Computed values

hybrid DFT (HSE06) gives the (100) surface of Pd5Au2Sb (space group I4/mmm) (4.1 Å film) (remark: doubtful: it includes the strain energy of another functional's geometry) a surface energy of 1.22 J/m².

DFT-PBEsol predicts that a (110) slab of L10 IrTa (6.0 Å thick film) has a surface energy of 3.24 J/m².

MACE-MPA-0 (machine-learned potential) predicts that a (110) slab of O₈Pd₃Zn₂ (space group C2/m) (10.0 Å thick film) has a surface energy of 0.95 J/m².

r2SCAN+SOC predicts that a (001) slab of MgPtSc (space group Pnma) (16.5 Å thick film) has a surface energy of 1.34 J/m².

HSEsol predicts that the (110) surface of RuPdGa2 (space group P4/mmm) (10.8 Å film) (remark: doubtful: it includes the strain energy of another functional's geometry) has a surface energy of 1.75 J/m².

SevenNet-l3i5 (machine-learned potential) gives a (110) slab of Ir₄NiW₅ (space group P4/mmm) (5.8 Å thick film) a surface energy of 2.89 J/m².

HSE12s gives a (110) slab of AgLa₅Zn₄ (space group P4/mmm) (5.3 Å thick film) (remark: doubtful: it includes the strain energy of another functional's geometry) a surface energy of 0.87 J/m².

DFT (r2SCAN) predicts that the (11-20) surface of AuIn2Sn2Sb (space group R-3m) (5.4 Å film) has a surface energy of 0.30 J/m².

DFT (r2SCAN) gives the (0001) surface of Sc4Pt2Ag (space group R-3m) (7.4 Å film) a surface energy of 1.08 J/m².

r2SCAN+SOC predicts that a (112̄0) slab of N₃Ta₂W (space group P6̄m2) (5.8 Å thick film) (remark: doubtful: it includes the strain energy of another functional's geometry) has a surface energy of 2.73 J/m².

WC predicts that a (110) slab of CrMn₂Si (space group P4/mmm) (5.9 Å thick film) (remark: doubtful: it includes the strain energy of another functional's geometry) has a surface energy of 2.64 J/m².

SG4 gives a (100) slab of MoNbW₄ (space group C2/m) (11.7 Å thick film) (remark: doubtful: it includes the strain energy of another functional's geometry) a surface energy of 3.87 J/m².